Simulation summary

2H-MoTe2 (P63/mmc), interstitial Ni by HSE06 => distance from the Ni atom to its nearest neighbour, Te (charge +1) 2.47 Å, distance from the Ni atom to its nearest neighbour, Mo (charge -1) 2.38 Å